{"compound": "HfCo2Si2", "space_group": "I4/mmm", "system": "+1% uniaxial strain along [110]", "method": "GGA-PBEsol", "DOS within ~0.2 eV of E_F [states/eV per atom]": 0.531, "elastic strain energy [meV per atom]": 1.329, "uniaxial normal stress (compression negative) [GPa]": 2.965}
{"compound": "Fe2Si8As3P5", "space_group": "P1", "system": "P1 order with 58% unlike pairs", "method": "GGA-PBEsol", "formation energy [eV per atom]": -0.28}
{"compound": "NiPtSi2", "space_group": "Pm", "system": "+1.6% biaxial strain in the (001) plane, other dimensions held", "method": "LAK", "calculated E_gap [eV]": 0.00}
{"compound": "LaRuAuGa2", "space_group": "P4/nmm", "method": "HSE", "average volume per atom [A^3/atom]": 20.0}
{"compound": "B5P2AsSb2", "space_group": "R3m", "system": "R3m order with 0% unlike pairs", "method": "r²SCAN", "energy measured from that of the R3m ordering with an unlike-pair fraction of 25% [meV per atom]": 1.688}
{"compound": "C12H10Cl2ZnN2O4", "space_group": "P-1", "method": "HSE06+D3", "calculated E_gap [eV]": 3.66}
{"compound": "InSbS2", "space_group": "P2/m", "method": "BEEF-vdW", "DOS within ~0.2 eV of E_F [states/eV per atom]": 0.139}
{"compound": "Cu3Co4Ru", "space_group": "Cm", "method": "HSE", "DOS within ~0.2 eV of E_F [states/eV per atom]": 0.248, "spin polarization near E_F [%]": -4.23, "maximum local spin moment [μB]": 2.169}
{"compound": "BiZnAg", "space_group": "C2/m", "system": "+2.4% biaxial strain in the (010) plane, other dimensions held", "method": "r²SCAN", "average distance from each atom to its closest neighbor [angstrom]": 2.773, "minimum first-shell coordination distance d_min of Bi [angstrom]": 2.884, "d_max from Bi to its first coordination shell [angstrom]": 4.056}
{"compound": "BiAg5O5", "space_group": "C2/m", "method": "mBEEF", "DOS within ~0.4 eV of E_F [states/eV per atom]": 0.327}
{"compound": "ScZr2Au3Al3", "space_group": "Amm2", "system": "on the lattice of ScZr2Cu3Al3", "method": "PBEsol+SOC", "DOS within ~0.2 eV of E_F [states/eV per atom]": 0.388}
{"compound": "CdSnBr6", "space_group": "R-3", "system": "on the lattice of CdOsBr6", "method": "r²SCAN", "optical transition energy (median) [eV]": 6.747}
{"compound": "Au2InGa2", "space_group": "P63/mmc", "system": "+3% uniaxial strain along [0001]", "method": "GGA-PBEsol", "remark": "doubtful", "elastic strain energy [meV per atom]": 6.574}
{"compound": "ordered Zr0.75Ti0.25O2", "space_group": "P-43m", "system": "-1.2% biaxial strain in the (001) plane", "method": "GGA-PBEsol", "remark": "doubtful", "average electron effective mass [m₀]": 2.01}
{"compound": "Ga2InAg3Se6", "space_group": "C2/m", "system": "+3% uniaxial strain along [100]", "method": "r²SCAN", "average volume per atom [A^3/atom]": 21.4}
{"compound": "CuSc3O", "space_group": "P4/mbm", "method": "r2SCAN+D3(BJ)", "average volume per atom [A^3/atom]": 15.8}